Calculated properties

amorphous ternary oxide containing gallium and zinc in a mole ratio of 5 to 1, Ga atom (neighbours O at 1.82, 1.84, 1.87 and 1.93 Å; nearest metal Ga at 3.03 Å; 3.8 Å from the defect) at an O vacancy holding one H (charge 0; as H on metal; the missing O was bonded to 3 Ga; nearest metals Ga at 1.8 Å, Ga at 1.9 Å, Ga at 2.5 Å, Ga at 3.0 Å and Zn at 3.0 Å) by HSE06 on r²SCAN geometries (remark: not checked against measurements; a learned potential made the glass; this method's Ga and In couplings were 30 to 70% too small in two measured radicals; the isotropic part lacks core polarization; this form is never the stable one in HSE06) → isotropic ⁶⁹Ga hyperfine interaction A_iso -29.5 MHz, ⁶⁹Ga principal HFCC (smallest in magnitude) -26.9 MHz, principal value of A(⁶⁹Ga) with the second-largest magnitude -30.3 MHz, largest-magnitude ⁶⁹Ga A-tensor principal component -31.2 MHz
non-crystalline InGaZnO₄ formed by cooling at 270 kelvin per picosecond, Ga atom (neighbours O at 1.83, 1.85, 1.86 and 1.89 Å; nearest metal In at 3.00 Å; 3.92 Å from the defect) at an O vacancy holding one H (charge 0; as H on metal; the missing O was bonded to 2 In, 1 Ga and 1 Zn; nearest metals Ga at 1.8 Å, Zn at 2.0 Å, In at 2.3 Å, In at 3.6 Å and In at 3.7 Å) by LAK on r²SCAN geometries (remark: not checked against measurements; a learned potential made the glass; the isotropic part lacks core polarization; this form is never the stable one in HSE06) → isotropic ⁶⁹Ga hyperfine interaction A_iso 63.5 MHz, ⁶⁹Ga principal HFCC (smallest in magnitude) 60.2 MHz, principal value of A(⁶⁹Ga) with the second-largest magnitude 61.0 MHz, largest-magnitude ⁶⁹Ga A-tensor principal component 69.3 MHz